Computed values

Mo2WS3Te3, sheet by GGA-PBE => mean distance to the nearest neighbour 2.527 Å, height between the outermost atoms 3.379 Å, lattice constant a 5.835 Å, mean distance from W to its 6 nearest neighbours 2.580 Å, mean distance from Mo to its 6 nearest neighbours 2.582 Å
InGaN2, (010) film, thickness ≈ 12 Å, indices referred to the ordered cell by rSCAN => calculated band gap 0.8 eV